Simulation summary

Calculations on diffusion of the interstitial H along the Σ5 (310)[001] symmetric tilt grain boundary in L12 Al3Sc with DFT (PBEsol) (remark: not checked against measurements) yield an energy change on moving the defect from bulk Al$_{3}$Sc to the boundary (negative if energetically favourable) of -0.71 eV.